We ran DFT-r2SCAN on Al12LaO19 [P6_3mc] and found that its μ0M is 0.026 T and its spin polarization ratio at the Fermi level is 80 %.
We ran DFT-r2SCAN on BiPd6Sr12 [Im-3] and found that its μ0M is 0.029 T and its spin polarization ratio at the Fermi level is 14 %.
When IrNi2Sn [P4/mmm] is calculated with DFT-r2SCAN, the μ0M is 0.19 T and the spin polarization ratio at the Fermi level is -19 %.
When O6RuSr3 [P1] is calculated with DFT-r2SCAN, the μ0M is 0.056 T and the spin polarization ratio at the Fermi level is 72 %.
We ran r2SCAN+U+rVV10 on RbFeRuCl6 [C2] and found that its μ0M is 0.23 T.
We ran r2SCAN+rVV10 on Ce2PaS6Tl2 [C2/m] and found that its μ0M is 0.11 T.
We ran r2SCAN+U on AuCuNiO4 [Imma] and found that its μ0M is 0.29 T and its spin polarization ratio at the Fermi level is 58 %.
We ran r2SCAN+U on K2NpO4Sr [P2/m] and found that its μ0M is 0.25 T.
We ran DFT-r2SCAN on FeMnSb [Pnma] and found that its μ0M is 0.88 T and its spin polarization ratio at the Fermi level is 27 %.
When Cu2O24P6Ti3W [P1] is calculated with r2SCAN+U, the μ0M is 0.050 T.
When NiBrF2 [R-3m] is calculated with r2SCAN+U+rVV10, the μ0M is 0.34 T and the spin polarization ratio at the Fermi level is 0.0 %.
We ran r2SCAN+U on CuMo2O8Zn [P1] and found that its μ0M is 0.068 T.